Calculated properties

ωB97M-V/C-PCM//B3LYP-D4 predicts that the aqueous oxidation of the Si-Si bond of Si(OH)-Si at a corner of a ten-atom cage cut from silicon and capped with H, as on a (111) face (a cluster model of silicon) by H2O2 with F⁻ (3 further explicit waters, etchant at 1 mol/L, its parts already together, multistep oxidation) (remark: this method missed its lab check; the change with temperature is unreliable) has a log10 of the Eyring rate constant per bond (s⁻¹) at 80 °C and 1 M preassociated etchant of 1.5.
r2SCAN-D4/SMD//B3LYP-D4 gives the aqueous oxidation of the Si-Sb bond of SiH2(OH)-SbH2 (a cluster model of antimony-doped silicon) by H2O2 with NH3 (3 further explicit waters, etchant at 1 mol/L, its parts already together, multistep oxidation) (remark: this method missed its lab check; the change with temperature is unreliable) a log10 of the Eyring rate constant per bond (s⁻¹) at 80 °C and 1 M preassociated etchant of 5.2.
PBE0-D3(BJ)/SMD//B3LYP-D4 predicts that the aqueous cleavage of the Ge-H bond of GeH2(SiH3)-H (a cluster model of SiGe) by F⁻ (3 further explicit waters, etchant at 1 mol/L, direct path with no adduct) (remark: this method missed its lab check; ωB97M-V's barriers for Ge and SiGe are far above those from measured etch rates) has a log₁₀(k_TST/s⁻¹) per bond (25 °C, [etchant] = 1 M) of -15.5.
DLPNO-CCSD(T)/CBS//B3LYP-D4 plus ωB97M-V/SMD solvation gives Si-O bond breaking by H3PO4(aq) in SiO2 modeled as a SiF3-OSiH3 cluster (no further explicit waters, etchant at 1 mol/L, associative path) (remark: this method missed its lab check; the change with temperature is unreliable) a log₁₀(k_TST/s⁻¹) per bond (80 °C, [etchant] = 1 M) of 2.3 and a log₁₀(k_TST/s⁻¹) per bond (160 °C, [etchant] = 1 M) of 2.7.
LC-ωPBE-D3(BJ)/SMD//B3LYP-D4 predicts that the Si–Ge bond-breaking reaction in the etching of SiGe by aqueous HF2⁻ with NH4⁺, modeled by the Si(GeH3)2(OH)-GeH3 cluster (3 further explicit waters, etchant at 1 mol/L, its parts already together, associative path) (remark: this method missed its lab check; the change with temperature is unreliable; ωB97M-V's barriers for Ge and SiGe are far above those from measured etch rates) has a log10 of the Eyring rate constant per bond (s⁻¹) at 80 °C and 1 M preassociated etchant of -1.0.
r2SCAN-D4/SMD//B3LYP-D4 gives aqueous H2O2/H3O⁺ oxidation of the In-P bond in the InP model cluster In(OH)2(H2O)-PH2 (3 further explicit waters, etchant at 1 mol/L, its parts already together, multistep oxidation) (remark: this method missed its lab check; the change with temperature is unreliable; the metal has fewer neighbors than in many solids, so may react far more easily than its film; the metal may hold too few waters; ωB97M-V's barriers on metals are below measured ones) a log10 of the Eyring rate constant per bond (s⁻¹) at 80 °C and 1 M preassociated etchant of 4.1.
r2SCAN-D4/SMD//B3LYP-D4 predicts that Zr-O bond breaking by H3PO4(aq) in ZrO2 modeled as a Zr(OH)3-OZr(OH)3 cluster (6 further explicit waters, etchant at 1 mol/L, a path on which the metal first binds the new group) (remark: this method missed its lab check; the change with temperature is unreliable; the metal has fewer neighbors than in many solids, so may react far more easily than its film; the metal may hold too few waters; ωB97M-V's barriers on metals are below measured ones; forms with a further bridge, which can be much lower, were left out) has a log₁₀(k_TST/s⁻¹) per bond (80 °C, [etchant] = 1 M) of 4.3 and a log₁₀(k_TST/s⁻¹) per bond (160 °C, [etchant] = 1 M) of 6.1.
LC-ωPBE-D3(BJ)/SMD//B3LYP-D4 gives H2O2-induced Si–Ge bond oxidation with F⁻ participation in aqueous medium for a cluster mimicking SiGe (Si(GeH3)2(OH)-GeH3) (3 further explicit waters, etchant at 1 mol/L, its parts already together, multistep oxidation) (remark: this method missed its lab check; the change with temperature is unreliable; ωB97M-V's barriers for Ge and SiGe are far above those from measured etch rates) a log10 of the Eyring rate constant per bond (s⁻¹) at 80 °C and 1 M preassociated etchant of -4.3.
ωB97M-V/C-PCM//B3LYP-D4 gives the aqueous oxidation of the Si-P bond of SiH2(OH)-PH2 (a cluster model of phosphorus-doped silicon) by H2O2 with HCl (3 further explicit waters, etchant at 1 mol/L, its parts already together, multistep oxidation) (remark: this method missed its lab check; the change with temperature is unreliable) a log10 of the Eyring rate constant per bond (s⁻¹) at 80 °C and 1 M preassociated etchant of -3.1.
ωB97M-V/C-PCM//B3LYP-D4 predicts that the bond-cleaving attack of HF, accompanied by H3PO4, on the Si–N bond of the Si3N4 cluster model Si(NH2)(OH)2-NH2 in water (3 further explicit waters, etchant at 1 mol/L, its parts already together, associative path) (remark: this method missed its lab check; the change with temperature is unreliable; ωB97M-V's Si-N barriers are far below those from measured etch rates) has a log10 of the Eyring rate constant per bond (s⁻¹) at 80 °C and 1 M preassociated etchant of 2.9 and a log10 of the Eyring rate constant per bond (s⁻¹) at 160 °C and 1 M preassociated etchant of 5.0.
ωB97M-V/C-PCM//B3LYP-D4 gives the aqueous cleavage of the Sn-O bond of Sn(OH)3-OSn(OH)3 (a cluster model of SnO2) by F⁻ (3 further explicit waters, etchant at 1 mol/L, a path on which the metal first binds the new group) (remark: this method missed its lab check; the change with temperature is unreliable; the metal has fewer neighbors than in many solids, so may react far more easily than its film; the metal may hold too few waters; ωB97M-V's barriers on metals are below measured ones; forms with a further bridge, which can be much lower, were left out) a log₁₀(k_TST/s⁻¹) per bond (80 °C, [etchant] = 1 M) of 5.8.
r2SCAN-D4/SMD//B3LYP-D4 predicts that HF2⁻ attack on a Si(GeH3)3-OH cluster representing SiGe with Si–O bond rupture in aqueous medium (3 further explicit waters, etchant at 1 mol/L, associative path) (remark: this method missed its lab check; the change with temperature is unreliable) has a log₁₀(k_TST/s⁻¹) per bond (80 °C, [etchant] = 1 M) of 4.4.